Simulation summary

We ran r2SCAN+rVV10 on the reaction Se-Se + HF → Se-F + H-Se of one molecule with one Se-Se bond in glassy As2Se3 (at one 2.33 Å bond picked as typical, with the attacked Se bonded to 1 Se and 1 As, and the leaving Se to 1 Se and 1 As at an angle of 103° to the bond, in the product) (remark: a learned potential made the glass) and found that its net Bader charge of the selenium atom under attack is 0.26 e, its AIM charge on the departing selenium atom is -0.10 e, its net atomic charge of the molecule's F from Bader analysis is -0.66 e and its atoms-in-molecules (AIM) net charge of the transferred hydrogen is -0.02 e.